Computed values

At the PBEsol level, V_{Sb} (q = 0) in LiSbSe2 (space group R-3m, rhombohedral) (28-atom cell, from the pure elements) shows a ΔEf of 1.9 eV.
At the r2SCAN level, Ag_{Au} (site 2 of 3) in Au3Cu3Sn5Bi (space group P3m1, trigonal) (11.1% Ag) shows an a-axis lattice constant of 4.297 angstrom, a lattice constant c of 15.97 angstrom, an average bond length at the dopant site (8 nearest neighbors) of 2.868 angstrom and an atomic volume change ΔΩ/Ω0 of 0.033 %.
At the PBE level, the (10-10) face of TiCrAlC (space group P-3m1, trigonal) (10.3 Å film) (remark: doubtful) shows an E_vac − EF of 3.7 eV.
At the PBEsol level, the (110) face of Na2Mg2SbAs (space group Pmma, orthorhombic) (9.0 Å film) shows a mean nearest-neighbor separation of 2.779 angstrom, a geometric slab thickness excluding atomic radii of 6.906 angstrom and a shortest interatomic contact of 2.531 angstrom.
At the PBEsol level, Ta_{Hf} (site 1 of 2) in Ti3Hf2C2N3 (space group R3m, rhombohedral) (1 in 8) shows a mean density of states in a window of roughly ±0.4 eV centred on EF of 0.314 states/eV per atom.
At the WC level, Nb6AlSn (space group Pm-3) shows a mean density of states in a window of roughly ±0.4 eV centred on EF of 1.215 states/eV per atom.
At the PBEsol level, GeSi5 (space group C2/m, monoclinic) (remark: doubtful: it includes the strain energy of another functional's geometry) shows a formation enthalpy of 0.0 eV/atom.
According to LDA, Ti_{i} (q = 0) in 1T-titanium disulphide (space group P-3m1, trigonal) (under +3% of biaxial strain in the (0001) plane, 27-atom cell, S-rich) (remark: doubtful: it includes the strain energy of another functional's geometry) has a ΔEf of 0.9 eV.
At the PBE level, V_{O} (q = 0) (site 1 of 5) in MgLa2GeO6 (space group Pmm2, orthorhombic) (30-atom cell) shows a mean radial displacement of the defect's first coordination shell (positive outward) of -0.530 angstrom and a maximum host-atom displacement of 0.691 angstrom.
At the LDA level, an atomically thin sheet of ZrSSe (space group P3m1, trigonal) (4 layers) (remark: doubtful) shows an ionisation energy of 6.0 eV.
At the r²SCAN+rVV10 level, V_{B} (q = 0) in strontium boride (space group Pm-3m, cubic) (56-atom cell, B-rich) (remark: doubtful: it includes the strain energy of another functional's geometry) shows a ΔEf of 4.9 eV.
According to r2SCAN, the (111) surface of vacancy-ordered double perovskite Rb2SnCl6 (space group Fm-3m) (11.7 Å film) has a CBM depth below vacuum of 4.0 eV.